DFT results

DFT (PBEsol) predicts that pseudomorphic Os on Mo(100) (remark: the same calculation in r2SCAN+rVV10 missed its lab check on wetting) has an incremental formation energy per atom of layer 1 vs. unstrained bulk metal (negative values indicate wetting) of 0.09 eV, a layer-resolved formation energy per atom, ML 2, relative to unstrained bulk metal of 1.16 eV, a layer-resolved formation energy per atom, ML 3, relative to unstrained bulk metal of 0.89 eV, a first-monolayer wetting energy per unit area relative to the bulk metal (negative = wetting) of 0.15 J/m^2, a binding energy per atom of the first monolayer relative to free atoms (positive = bound) of 9.37 eV and a first-monolayer subsurface energy relative to the surface overlayer, per atom (negative if burial is favoured) of 0.36 eV. DFT (PBEsol) gives pseudomorphic vanadium on a bare TiN (111) surface terminated by titanium (remark: the same calculation in r2SCAN+rVV10 missed its lab check on wetting; the slab's magnetism may be an artefact) an incremental formation energy per atom of layer 1 vs. unstrained bulk metal (negative values indicate wetting) of 0.66 eV and a first-monolayer wetting energy per unit area relative to the bulk metal (negative = wetting) of 1.37 J/m^2. DFT (PBEsol) predicts that a coherent epitaxial Zn film on Cu(100) (remark: the same calculation in r2SCAN+rVV10 missed its lab check on wetting) has an incremental formation energy per atom of layer 1 vs. unstrained bulk metal (negative values indicate wetting) of -0.36 eV, a layer-resolved formation energy per atom, ML 2, relative to unstrained bulk metal of 0.04 eV, a layer-resolved formation energy per atom, ML 3, relative to unstrained bulk metal of 0.09 eV, a first-monolayer wetting energy per unit area relative to the bulk metal (negative = wetting) of -0.90 J/m^2, a binding energy per atom of the first monolayer relative to free atoms (positive = bound) of 1.94 eV and a first-monolayer subsurface energy relative to the surface overlayer, per atom (negative if burial is favoured) of 0.21 eV. rev-vdW-DF2 gives a coherent epitaxial Pb film on Nb(100) (remark: the same calculation in r2SCAN+rVV10 missed its lab check on wetting) an incremental formation energy per atom of layer 1 vs. unstrained bulk metal (negative values indicate wetting) of -0.98 eV, a layer-resolved formation energy per atom, ML 2, relative to unstrained bulk metal of 0.05 eV, a first-monolayer wetting energy per unit area relative to the bulk metal (negative = wetting) of -1.45 J/m^2 and a first-monolayer subsurface energy relative to the surface overlayer, per atom (negative if burial is favoured) of 2.45 eV. rev-vdW-DF2 gives pseudomorphic Au on Al(100) (remark: the same calculation in r2SCAN+rVV10 missed its lab check on wetting) an incremental formation energy per atom of layer 1 vs. unstrained bulk metal (negative values indicate wetting) of -0.44 eV, a layer-resolved formation energy per atom, ML 2, relative to unstrained bulk metal of 0.11 eV, a layer-resolved formation energy per atom, ML 3, relative to unstrained bulk metal of 0.00 eV, a first-monolayer wetting energy per unit area relative to the bulk metal (negative = wetting) of -0.87 J/m^2, a binding energy per atom of the first monolayer relative to free atoms (positive = bound) of 3.81 eV and a first-monolayer subsurface energy relative to the surface overlayer, per atom (negative if burial is favoured) of 0.00 eV. rev-vdW-DF2 gives a coherent epitaxial W film on Ta(110) (remark: the same calculation in r2SCAN+rVV10 missed its lab check on wetting) an incremental formation energy per atom of layer 1 vs. unstrained bulk metal (negative values indicate wetting) of 0.35 eV, a layer-resolved formation energy per atom, ML 2, relative to unstrained bulk metal of 0.07 eV, a layer-resolved formation energy per atom, ML 3, relative to unstrained bulk metal of 0.08 eV, a first-monolayer wetting energy per unit area relative to the bulk metal (negative = wetting) of 0.73 J/m^2, a binding energy per atom of the first monolayer relative to free atoms (positive = bound) of 8.38 eV and a first-monolayer subsurface energy relative to the surface overlayer, per atom (negative if burial is favoured) of -0.38 eV. DFT (PBEsol) predicts that a coherent epitaxial Ru film on Ta(110) (remark: the same calculation in r2SCAN+rVV10 missed its lab check on wetting) has an incremental formation energy per atom of layer 1 vs. unstrained bulk metal (negative values indicate wetting) of -0.09 eV, a layer-resolved formation energy per atom, ML 2, relative to unstrained bulk metal of 0.88 eV, a layer-resolved formation energy per atom, ML 3, relative to unstrained bulk metal of 0.42 eV, a first-monolayer wetting energy per unit area relative to the bulk metal (negative = wetting) of -0.19 J/m^2, a binding energy per atom of the first monolayer relative to free atoms (positive = bound) of 7.86 eV and a first-monolayer subsurface energy relative to the surface overlayer, per atom (negative if burial is favoured) of -0.04 eV. rev-vdW-DF2 gives a coherent epitaxial Ir film on Mo(110) (remark: the same calculation in r2SCAN+rVV10 missed its lab check on wetting) an incremental formation energy per atom of layer 1 vs. unstrained bulk metal (negative values indicate wetting) of -0.42 eV, a layer-resolved formation energy per atom, ML 2, relative to unstrained bulk metal of 0.53 eV, a layer-resolved formation energy per atom, ML 3, relative to unstrained bulk metal of 0.26 eV, a first-monolayer wetting energy per unit area relative to the bulk metal (negative = wetting) of -0.96 J/m^2, a binding energy per atom of the first monolayer relative to free atoms (positive = bound) of 8.13 eV and a first-monolayer subsurface energy relative to the surface overlayer, per atom (negative if burial is favoured) of 0.41 eV. rev-vdW-DF2 predicts that pseudomorphic vanadium on the bare (100) face of cubic-phase TaN (remark: the same calculation in r2SCAN+rVV10 missed its lab check on wetting; depends on the slab's thickness, as the crystal is unstable; a soft, vacancy-free slab, unlike the real crystal; the slab's layers can slide, which moves energies by 0.2 eV) has an incremental formation energy per atom of layer 1 vs. unstrained bulk metal (negative values indicate wetting) of 0.59 eV, a layer-resolved formation energy per atom, ML 2, relative to unstrained bulk metal of -0.62 eV and a first-monolayer wetting energy per unit area relative to the bulk metal (negative = wetting) of 0.98 J/m^2. rev-vdW-DF2 predicts that a coherent epitaxial Os film on Hf(0001) (remark: the same calculation in r2SCAN+rVV10 missed its lab check on wetting) has an incremental formation energy per atom of layer 1 vs. unstrained bulk metal (negative values indicate wetting) of 0.64 eV, a layer-resolved formation energy per atom, ML 2, relative to unstrained bulk metal of 1.76 eV, a layer-resolved formation energy per atom, ML 3, relative to unstrained bulk metal of 0.90 eV, a first-monolayer wetting energy per unit area relative to the bulk metal (negative = wetting) of 1.17 J/m^2, a binding energy per atom of the first monolayer relative to free atoms (positive = bound) of 8.07 eV and a first-monolayer subsurface energy relative to the surface overlayer, per atom (negative if burial is favoured) of -0.61 eV. RPBE gives pseudomorphic Re on Mo(110) (remark: the same calculation in r2SCAN+rVV10 missed its lab check on wetting) an incremental formation energy per atom of layer 1 vs. unstrained bulk metal (negative values indicate wetting) of 0.19 eV, a layer-resolved formation energy per atom, ML 2, relative to unstrained bulk metal of 0.19 eV, a layer-resolved formation energy per atom, ML 3, relative to unstrained bulk metal of 0.22 eV, a first-monolayer wetting energy per unit area relative to the bulk metal (negative = wetting) of 0.42 J/m^2, a binding energy per atom of the first monolayer relative to free atoms (positive = bound) of 6.86 eV and a first-monolayer subsurface energy relative to the surface overlayer, per atom (negative if burial is favoured) of 0.09 eV. rev-vdW-DF2 predicts that pseudomorphic Pt on Al(100) (remark: the same calculation in r2SCAN+rVV10 missed its lab check on wetting) has an incremental formation energy per atom of layer 1 vs. unstrained bulk metal (negative values indicate wetting) of -1.07 eV, a layer-resolved formation energy per atom, ML 2, relative to unstrained bulk metal of 0.48 eV, a layer-resolved formation energy per atom, ML 3, relative to unstrained bulk metal of 0.09 eV, a first-monolayer wetting energy per unit area relative to the bulk metal (negative = wetting) of -2.10 J/m^2 and a first-monolayer subsurface energy relative to the surface overlayer, per atom (negative if burial is favoured) of -0.45 eV. RPBE gives pseudomorphic Ti on Os(0001) (remark: the same calculation in r2SCAN+rVV10 missed its lab check on wetting) an incremental formation energy per atom of layer 1 vs. unstrained bulk metal (negative values indicate wetting) of -0.37 eV, a layer-resolved formation energy per atom, ML 2, relative to unstrained bulk metal of 0.09 eV, a layer-resolved formation energy per atom, ML 3, relative to unstrained bulk metal of 0.16 eV, a first-monolayer wetting energy per unit area relative to the bulk metal (negative = wetting) of -0.90 J/m^2, a binding energy per atom of the first monolayer relative to free atoms (positive = bound) of 5.18 eV and a first-monolayer subsurface energy relative to the surface overlayer, per atom (negative if burial is favoured) of -0.28 eV. DFT (PBEsol) predicts that pseudomorphic Ni on Ir(111) (remark: the same calculation in r2SCAN+rVV10 missed its lab check on wetting) has an incremental formation energy per atom of layer 1 vs. unstrained bulk metal (negative values indicate wetting) of 0.07 eV, a layer-resolved formation energy per atom, ML 2, relative to unstrained bulk metal of 0.17 eV, a layer-resolved formation energy per atom, ML 3, relative to unstrained bulk metal of 0.25 eV, a first-monolayer wetting energy per unit area relative to the bulk metal (negative = wetting) of 0.17 J/m^2, a binding energy per atom of the first monolayer relative to free atoms (positive = bound) of 5.39 eV and a first-monolayer subsurface energy relative to the surface overlayer, per atom (negative if burial is favoured) of -0.02 eV. DFT (PBEsol) gives a coherent epitaxial Al film on Ta(100) (remark: the same calculation in r2SCAN+rVV10 missed its lab check on wetting) an incremental formation energy per atom of layer 1 vs. unstrained bulk metal (negative values indicate wetting) of -1.25 eV, a layer-resolved formation energy per atom, ML 2, relative to unstrained bulk metal of 0.21 eV, a layer-resolved formation energy per atom, ML 3, relative to unstrained bulk metal of -0.12 eV, a first-monolayer wetting energy per unit area relative to the bulk metal (negative = wetting) of -1.86 J/m^2, a binding energy per atom of the first monolayer relative to free atoms (positive = bound) of 5.06 eV and a first-monolayer subsurface energy relative to the surface overlayer, per atom (negative if burial is favoured) of 1.45 eV. r²SCAN+rVV10 gives a coherent epitaxial V film on Ni(110) (remark: this method missed its lab check on wetting) an incremental formation energy per atom of layer 1 vs. unstrained bulk metal (negative values indicate wetting) of 0.02 eV, a layer-resolved formation energy per atom, ML 2, relative to unstrained bulk metal of 0.12 eV, a layer-resolved formation energy per atom, ML 3, relative to unstrained bulk metal of 0.19 eV, a first-monolayer wetting energy per unit area relative to the bulk metal (negative = wetting) of 0.04 J/m^2 and a binding energy per atom of the first monolayer relative to free atoms (positive = bound) of 4.89 eV. RPBE gives pseudomorphic Ni on Pd(100) (remark: the same calculation in r2SCAN+rVV10 missed its lab check on wetting; the program warned about an electronic state; the slab's magnetism may be an artefact) an incremental formation energy per atom of layer 1 vs. unstrained bulk metal (negative values indicate wetting) of 0.35 eV, a first-monolayer wetting energy per unit area relative to the bulk metal (negative = wetting) of 0.71 J/m^2 and a binding energy per atom of the first monolayer relative to free atoms (positive = bound) of 3.78 eV. RPBE gives pseudomorphic Ni on Ti(0001) (remark: the same calculation in r2SCAN+rVV10 missed its lab check on wetting; the slab's magnetism may be an artefact) an incremental formation energy per atom of layer 1 vs. unstrained bulk metal (negative values indicate wetting) of -0.41 eV, a layer-resolved formation energy per atom, ML 2, relative to unstrained bulk metal of 0.75 eV, a layer-resolved formation energy per atom, ML 3, relative to unstrained bulk metal of 0.35 eV, a first-monolayer wetting energy per unit area relative to the bulk metal (negative = wetting) of -0.86 J/m^2, a binding energy per atom of the first monolayer relative to free atoms (positive = bound) of 4.54 eV and a first-monolayer subsurface energy relative to the surface overlayer, per atom (negative if burial is favoured) of 0.29 eV. DFT (PBEsol) gives a coherent epitaxial Ir film on Al(111) (remark: the same calculation in r2SCAN+rVV10 missed its lab check on wetting) an incremental formation energy per atom of layer 1 vs. unstrained bulk metal (negative values indicate wetting) of -0.20 eV, a layer-resolved formation energy per atom, ML 2, relative to unstrained bulk metal of 0.72 eV, a layer-resolved formation energy per atom, ML 3, relative to unstrained bulk metal of 0.04 eV, a first-monolayer wetting energy per unit area relative to the bulk metal (negative = wetting) of -0.47 J/m^2, a binding energy per atom of the first monolayer relative to free atoms (positive = bound) of 8.58 eV and a first-monolayer subsurface energy relative to the surface overlayer, per atom (negative if burial is favoured) of -0.92 eV. rev-vdW-DF2 predicts that the coherent Ti/TiN(100) film-substrate system, with Ti strained to the bare substrate (remark: the same calculation in r2SCAN+rVV10 missed its lab check on wetting) has an incremental formation energy per atom of layer 1 vs. unstrained bulk metal (negative values indicate wetting) of 0.15 eV, a layer-resolved formation energy per atom, ML 2, relative to unstrained bulk metal of -0.22 eV, a layer-resolved formation energy per atom, ML 3, relative to unstrained bulk metal of 0.10 eV, a first-monolayer wetting energy per unit area relative to the bulk metal (negative = wetting) of 0.27 J/m^2 and a binding energy per atom of the first monolayer relative to free atoms (positive = bound) of 5.23 eV. RPBE predicts that a coherent epitaxial Re film on Cu(100) (remark: the same calculation in r2SCAN+rVV10 missed its lab check on wetting; a stack has a lower form in a 2×2 cell) has an incremental formation energy per atom of layer 1 vs. unstrained bulk metal (negative values indicate wetting) of 1.27 eV, a layer-resolved formation energy per atom, ML 2, relative to unstrained bulk metal of 0.66 eV, a layer-resolved formation energy per atom, ML 3, relative to unstrained bulk metal of 0.10 eV, a first-monolayer wetting energy per unit area relative to the bulk metal (negative = wetting) of 3.01 J/m^2, a binding energy per atom of the first monolayer relative to free atoms (positive = bound) of 5.78 eV and a first-monolayer subsurface energy relative to the surface overlayer, per atom (negative if burial is favoured) of -0.45 eV. rev-vdW-DF2 gives a coherent epitaxial Ir film on V(100) (remark: the same calculation in r2SCAN+rVV10 missed its lab check on wetting) an incremental formation energy per atom of layer 1 vs. unstrained bulk metal (negative values indicate wetting) of -1.09 eV, a layer-resolved formation energy per atom, ML 2, relative to unstrained bulk metal of 1.18 eV, a layer-resolved formation energy per atom, ML 3, relative to unstrained bulk metal of 0.04 eV, a first-monolayer wetting energy per unit area relative to the bulk metal (negative = wetting) of -1.96 J/m^2, a binding energy per atom of the first monolayer relative to free atoms (positive = bound) of 8.79 eV and a first-monolayer subsurface energy relative to the surface overlayer, per atom (negative if burial is favoured) of 0.19 eV. RPBE gives the coherent Ru/TaC(100) film-substrate system, with Ru strained to the bare substrate (remark: the same calculation in r2SCAN+rVV10 missed its lab check on wetting) an incremental formation energy per atom of layer 1 vs. unstrained bulk metal (negative values indicate wetting) of 0.99 eV, a layer-resolved formation energy per atom, ML 2, relative to unstrained bulk metal of 0.45 eV, a layer-resolved formation energy per atom, ML 3, relative to unstrained bulk metal of 0.34 eV, a first-monolayer wetting energy per unit area relative to the bulk metal (negative = wetting) of 1.60 J/m^2 and a binding energy per atom of the first monolayer relative to free atoms (positive = bound) of 4.99 eV. DFT (PBEsol) gives a coherent epitaxial W film on Pd(100) (remark: the same calculation in r2SCAN+rVV10 missed its lab check on wetting) an incremental formation energy per atom of layer 1 vs. unstrained bulk metal (negative values indicate wetting) of 0.99 eV, a layer-resolved formation energy per atom, ML 2, relative to unstrained bulk metal of 0.02 eV, a layer-resolved formation energy per atom, ML 3, relative to unstrained bulk metal of 0.48 eV, a first-monolayer wetting energy per unit area relative to the bulk metal (negative = wetting) of 2.12 J/m^2, a binding energy per atom of the first monolayer relative to free atoms (positive = bound) of 8.15 eV and a first-monolayer subsurface energy relative to the surface overlayer, per atom (negative if burial is favoured) of -1.47 eV.